Calculated properties

formula & case & functional & remark & result \\
\hline
freestanding HfO$_{2}$ membrane with (001) faces and 12 cation layers, derived from the polar oIII polymorph (Pca2_1) & 2 adsorbed H$_{2}$O per face in a 26 Å² cell, negative face given 1 H⁺ taken from the positive face, polar direction c & r2SCAN on r2SCAN+rVV10 geometries & not checked against measurements; rough, as the bare film leaves this phase & energy change from the bare film (per cell, taking up H2O, negative if favorable) -6.390 eV \\
single Cr atom adsorbed on a free-standing 1H-MoS$_{2}$ monolayer containing one substitutional Nb at one Mo site & - & r2SCAN+rVV10 & this method missed its lab check & binding energy (at its deepest site, against the free atom, positive if bound) 3.04 eV; energy relative to the free atom (at the transition state for passing through) 1.18 eV; energy relative to bulk Cr (at its deepest site) 0.71 eV; energy relative to bulk Cr (at the transition state for passing through) 4.93 eV; energy relative to an adatom on the pristine sheet (at its deepest site) -1.67 eV; energy relative to an adatom on the pristine sheet (at the transition state for passing through) 2.55 eV \\
otherwise H-covered 4H-SiC(0001) with bilayer steps & reaction CH3* + H* → CH2* + H2(g) (elimination from an adsorbed fragment; the group's H leaves with the other site's H, and its C atom bonds to that site) at an atom of a step's edge and a top atom bonded to it (C-CH3 and Si-H), 2.62 nm² cell & rev-vdW-DF2//r2SCAN+rVV10 & not checked against measurements & activation barrier 3.41 eV; reverse barrier (from the adsorbed products) 1.23 eV \\
gaseous Ru(dmpd) & name: (2,4-dimethylpentadienyl)ruthenium & r2SCAN-D4//ωB97X-D3(BJ) & not checked against measurements & vertical ionization energy 5.70 eV; adiabatic ionization energy 5.54 eV; vertical electron affinity 0.57 eV; adiabatic electron affinity 0.71 eV; anion vertical detachment energy 0.78 eV \\
gas-phase abstraction Ir(MeCp)(cod) + OH → Ir(cyclo[C(CH2)CHCHCHCH])(cod) + H2O & cod: 1,5-cyclooctadiene & ωB97X-D3(BJ) & - & reaction entropy at 298 K and 1 bar 5.4 J/(mol K); zero-point contribution to the reaction enthalpy -2.7 kJ/mol \\
amorphous Al2O3 with 7.2 OH per nm² & C atom (in C2H6In; bonded to 3 H and In; one of 2 alike) of reacted InMe3 (split into C2H6In (on O) and CH3 (on Al)), coverage 0.90 per nm² & HSE06 ΔSCF on r2SCAN+rVV10 geometries & not checked against measurements; one small patch, and a learned potential made the glass; the surface is metastable, as it has a lower form; other products may be lower & core-level C 1s binding-energy shift (relative to C bonded to 3 H and In in gaseous InMe3) -0.81 eV \\
2-atom tantalum nucleus on the clean MgO(100) surface & most favorable lying-down configuration & r2SCAN+rVV10 & - & shortest Ta-Ta distance within the cluster 2.33 Å; shortest distance to a surface O atom 2.02 Å; net Bader charge on the cluster -0.15 e; net Hirshfeld spin moment on the cluster 0.0 μB; adhesion energy against the free cluster frozen in this shape (positive if bound) 3.78 eV \\
aqueous cleavage of the Si-Si bond of Si(OSiH3)(SiH3)(OH)-SiH3 (a cluster model of silicon with oxygen) by F⁻ & extra explicit waters: 3, etchant: 1 M, mechanism: associative & DLPNO-CCSD(T)/CBS//B3LYP-D4 plus ωB97M-V/SMD solvation & this method missed its lab check & Gibbs energy of the reactant complex relative to the separated reactants (25 °C) 22.4 kJ/mol; Gibbs energy of the first transition state relative to the separated reactants (Si-F forms, 25 °C) 55.1 kJ/mol; Gibbs energy of the intermediate relative to the separated reactants (adduct, 25 °C) 31.5 kJ/mol; Gibbs energy of the second transition state relative to the separated reactants (Si-Si breaks and H transfer, 25 °C) 48.6 kJ/mol; Gibbs energy of the product complex relative to the separated reactants (25 °C) -81.9 kJ/mol \\
bare W(110) slab & reaction MoCp2H2 → MoH(C5H5)2* + H* (MoCp2H2 = bis(cyclopentadienyl)dihydridomolybdenum) at a full inhibitor layer of acetylacetone (enol) (bound by Hacac → C5H7O2* + ½ H2; 2.7 per nm²), in-plane cell area 1.48 nm² & r2SCAN+rVV10 & not checked against measurements; other bonds change too; the inhibitors move aside, over an unknown barrier & reaction energy (from the separated reactants to the adsorbed products) 1.84 eV \\
Gd-doped tetragonal (P42/nmc) HfO$_{2}$ with Gd on 6.25% of cation sites and compensating vacancies on 1.56% of O sites & on a (111) polar-phase template at +2% epitaxial strain, in its own energetically favored orientation, one Hf$_{30}$Gd$_{2}$O$_{63}$ quasirandom configuration & r2SCAN+rVV10 & the tetragonal cell is distorted, and is tetragonal only on average & effective coordination number of Gd 7.6; mean bond length of Gd 2.353 Å; effective coordination number of Hf 6.5; mean bond length of Hf 2.133 Å; effective coordination number of O 3.4; mean bond length of O 2.144 Å \\
CH$_{3}$OH* → CH$_{2}$OH* + H* on Mo(110) already carrying 2.7 × 10¹⁴ CH$_{2}$CHCH$_{2}$/cm² & slab cell with a surface area of 1.12 nm² & rev-vdW-DF2 & this method missed its lab check on clean surfaces' barriers; any barrier to entering the layer is left out & energy of the transition state relative to the gas-phase reactant 0.17 eV \\
(2×1)-reconstructed Si(100) surface with each dimer atom capped by one H & N atom (in FN; bonded to F, and to 2 Si of the surface) of reacted NF3 (split into FN (on Si) and 2 × F (on Si)), surface concentration Γ = 0.85 nm⁻² & r2SCAN ΔSCF on r2SCAN+rVV10 geometries & not checked against measurements; other products may be lower & initial-state part of the N 1s shift (relative to N bonded to 3 F in gaseous NF3) -6.35 eV \\